Task: estimate the r2SCAN-L result for Ag2HgSiSSe3 (Cm).
Answer: median energy of optical excitations 4.028 eV

Task: estimate the PBEsol result for ordered Mg0.2Cd0.4Zn0.4O (I-4m2, #119) (under biaxial strain of +0.8% in the (001) plane).
Answer: median energy of optical excitations 4.015 eV, elastic strain energy 0.346 meV atom⁻¹ and direction-averaged in-plane stress σip (positive for tension) 0.564 GPa

Task: estimate the r2SCAN+D3(BJ) result for Ga2Al4As3Sb3 (P3m1).
Answer: median energy of optical excitations 4.151 eV

Task: estimate the rev-vdW-DF2 result for BiLi2SbS2Cl4 (Amm2, #38).
Answer: median energy of optical excitations 4.860 eV

Task: estimate the mBJ result for CoPS (Pca21, #29).
Answer: median energy of optical excitations 3.933 eV

Task: estimate the r²SCAN result for CuSiPS (R3m) (on the lattice of CuSiAsS).
Answer: median energy of optical excitations 4.411 eV

Q: What does r2SCAN+D3(BJ) give for HfSe3 (P21/m, #11) (under biaxial strain of -1% in the (001) plane)?
A: The median energy of optical excitations is 4.381 eV, the elastic strain energy is 2.124 meV atom⁻¹ and the direction-averaged in-plane stress σip (positive for tension) is -1.437 GPa.

Task: estimate the HLE17 result for ordered Cd0.25Mg0.75O (Pmm2, #25).
Answer: median energy of optical excitations 9.522 eV

Q: What does r2SCAN+D3(BJ) give for BAsH5Br (Cmc21, #36)?
A: The median energy of optical excitations is 8.837 eV.

Task: estimate the r²SCAN result for Y3O4At (P4/mmm, #123) (at the lattice parameters of La3O4At).
Answer: median energy of optical excitations 7.106 eV

Task: estimate the GAM result for Zn3HgSe2Te2 (Amm2).
Answer: median energy of optical excitations 4.138 eV

Q: What does r2SCAN+D3(BJ) give for TeO2 (P42/mbc, #135)?
A: The median energy of optical excitations is 6.782 eV.

Q: What does GW (G0W0 from r2SCAN) give for AlLaSe2 (Cm, #8) (at p = 6 GPa)?
A: The median energy of optical excitations is 4.570 eV.

Task: estimate the TASK result for gamma-Sn2Bi2O7 (under uniaxial strain of +2% in the [110] direction).
Answer: median energy of optical excitations 7.524 eV

Task: estimate the r²SCAN result for zinc-blende MgSe (F-43m) (-1.5% biaxial strain in the (001) plane).
Answer: median energy of optical excitations 6.893 eV, elastic strain energy 1.921 meV atom⁻¹ and direction-averaged in-plane stress σip (positive for tension) -0.767 GPa

Task: estimate the PBEsol result for MgBa2SeO6 (Fm-3m, #225) (under biaxial strain of +2.4% in the (001) plane).
Answer: median energy of optical excitations 8.778 eV, elastic strain energy 8.176 meV atom⁻¹ and direction-averaged in-plane stress σip (positive for tension) 4.419 GPa

Q: What does rev-vdW-DF2 give for 2H β-GaSe ([0001] axis strained by +1%, remaining dimensions unchanged)?
A: The median energy of optical excitations is 4.317 eV, the elastic strain energy is 0.114 meV atom⁻¹ and the uniaxial stress σ (positive in tension) is 0.313 GPa.

Q: What does WC give for LiRbGeF6 (P312, #149) (under biaxial strain of +3% in the (11-20) plane)?
A: The median energy of optical excitations is 15.16 eV, the elastic strain energy is 2.900 meV atom⁻¹ and the direction-averaged in-plane stress σip (positive for tension) is 1.200 GPa.

Task: estimate the r²SCAN result for NbCuO3 (P21/c, #14).
Answer: median energy of optical excitations 3.352 eV

Q: What does PBEsol give for stillwellite-type CaBPO5?
A: The median energy of optical excitations is 12.30 eV.

Q: What does rVV10 give for Pb3Te2Br2 (C2/m, #12)?
A: The median energy of optical excitations is 2.810 eV.

Q: What does r²SCAN give for C40 MoSi2?
A: The median energy of optical excitations is 3.285 eV.

Task: estimate the HSE06 result for PbCsBr3 (P4/mbm, #127).
Answer: median energy of optical excitations 6.805 eV

Q: What does TASK give for AlAgGeS4 (I-4, #82) (under uniaxial strain of -2% in the [001] direction)?
A: The median energy of optical excitations is 7.473 eV.

Task: estimate the r²SCAN result for SrBi2PbO6 (R3) (on the lattice of SrBi2TiO6).
Answer: median energy of optical excitations 6.261 eV

Task: estimate the TASK result for WO3 (P6322, #182) (at the lattice parameters of TeO3).
Answer: median energy of optical excitations 5.210 eV

Q: What does r²SCAN give for CaAg2SiS4 (Pmn21, #31) (under biaxial strain of +1.5% in the (001) plane)?
A: The median energy of optical excitations is 6.296 eV, the elastic strain energy is 2.188 meV atom⁻¹ and the direction-averaged in-plane stress σip (positive for tension) is 1.052 GPa.

Task: estimate the r²SCAN result for ZrBaO3 (I4/mcm, #140) (+6.75% [100]/[001] shear strain).
Answer: median energy of optical excitations 8.844 eV, elastic strain energy 18.75 meV atom⁻¹ and shear stress τ 6.097 GPa

Q: What does rev-vdW-DF2 give for CBrN (I4mm, #107) (at p = 2 GPa)?
A: The median energy of optical excitations is 7.717 eV.

Task: estimate the PBEsol result for BiTaLi2O6 (R3, #146) (+1.5% [0001]/[11-20] shear strain).
Answer: median energy of optical excitations 5.472 eV, elastic strain energy 0.737 meV atom⁻¹ and shear stress τ 1.421 GPa

Task: estimate the r²SCAN result for wurtzite-derived Mg2PN3 ([001] axis strained by +1.5%, remaining dimensions unchanged).
Answer: median energy of optical excitations 9.813 eV, elastic strain energy 1.365 meV atom⁻¹ and uniaxial stress σ (positive in tension) 3.098 GPa

Task: estimate the rev-vdW-DF2 result for YInCl6 (C2/m).
Answer: median energy of optical excitations 8.194 eV and energy relative to the C2 ordering -4.254 meV atom⁻¹